Within r2SCAN, Fr2TlScF6 (Fm-3m, #225) is found to have a NN Sc–F separation of 2.02 angstrom, a NN Tl–F separation of 2.70 angstrom and a NN Fr–F separation of 3.35 angstrom.

Cs2CoCl4 (Pnma) was studied in r²SCAN+U+rVV10, where its avg. spin mag. moment per Co (own + induced) equals 3 Bohr magnetons.

LaCu2SbAs (P4/nmm, #129) was studied in r2SCAN, where its ΔEf equals -0.69 eV atom⁻¹.

TaZnGa2 (I-4m2, #119) was studied in r2SCAN, where its Zn quadrupolar coupling constant CQ (absolute value) equals 8.31 MHz and its highest nuclear quadrupole resonance frequency of zinc equals 2.49 MHz.

CaMg3Cu8 (R3m, #160) was studied in r2SCAN, where its Cu 3d PDOS per atom integrated over occupied states equals 9.8 and its Cu 3d-band center vs. EF (occupied states) equals -3.17 eV.

Within r2SCAN, Cu4Te5Se (Pmmn, #59) is found to have a volume of 24.0 A^3/atom.

Mo3Cr5 (Cmmm, #65) was studied in r2SCAN, where its mean Bader charge on molybdenum atoms equals -0.08 e and its mean Bader charge on chromium atoms equals 0.05 e.

CuHgZnF6 (C2/c, #15) was studied in r²SCAN+U, where its E_above_hull equals 26 meV per atom, its ρ_calc equals 6.14 g/cc and its DFT+SOC formation energy equals -2.005 eV atom⁻¹.